First-principles data

- magnesium monoxide [#225], Pd substituting for Mg (Pd(Mg)), charge +1, spin 1/2, about D4h symmetry, nucleus: Mg with 6 O at 2.05 to 2.11 Å, 4.26 Å from the atom with the most spin, mean of 2 alike: PBEsol on HSE06 geometries ²⁵Mg quadrupolar coupling constant CQ -2.18 MHz, local spin population from Voronoi analysis 0.011 electrons
- BN [F-43m], Mg on B's site next to interstitial H, charge -1, spin 1/2, about C3v symmetry, nucleus: Mg with 1 H at 1.67 Å and 4 N at 1.80 to 1.85 Å, part of the defect, 1.67 Å from the atom with the most spin: PBEsol on HSE06 geometries (remark: this charge is never the stable one) ²⁵Mg quadrupolar coupling constant CQ -11.5 MHz, local spin population from Voronoi analysis 0.018 electrons